thallium zinc neptunium oxide (Tl₂ZnNp₃O₁₂) (space group P1̄) by r2SCAN+U => average Bader charge of Tl 0.85 e, average Bader charge of Zn 1.47 e, average Bader charge of Np 2.94 e, average Bader charge of O -1.00 e
thallium cadmium uranium oxide (Tl₄CdU₃O₁₂) (space group Im3̄m) by r²SCAN => average Bader charge of Tl 0.78 e, average Bader charge of Cd 1.39 e, average Bader charge of U 2.98 e, average Bader charge of O -1.12 e
strontium indium germanide (Sr₄In₅Ge₂) (space group P2/m) by r²SCAN => average Bader charge of Sr 1.35 e, average Bader charge of In -0.66 e, average Bader charge of Ge -1.04 e
potassium neptunium tantalum oxide (K₂NpTa₃O₁₂) (space group R3̄m) by r²SCAN => average Bader charge of K 0.93 e, average Bader charge of Np 2.99 e, average Bader charge of Ta 3.07 e, average Bader charge of O -1.17 e
CrSnS2 (space group C2/m) by r²SCAN => average Bader charge of Cr 1.40 e, average Bader charge of Sn 0.51 e, average Bader charge of S -0.96 e
CuAl (space group P-6m2) by r²SCAN => average Bader charge of Cu -0.96 e, average Bader charge of Al 0.96 e
W-Ni-Ga compound WNi₁₄Ga (space group P4/mmm) by r²SCAN => average Bader charge of W 0.79 e, average Bader charge of Ni -0.09 e, average Bader charge of Ga 0.51 e
tantalum molybdenum arsenide (Ta₄MoAs₄) (space group I4/m) by r²SCAN => average Bader charge of Ta 1.10 e, average Bader charge of Mo -0.04 e, average Bader charge of As -1.09 e